First-principles data

orthorhombic ordered Al0.75Ga0.25N (space group Amm2) was studied in LDA, where its E_form equals -1.42 eV atom⁻¹.
tetragonal Al2BAs3 (space group I-4m2) was studied in LDA, where its volume equals 19.2 Å^3/atom.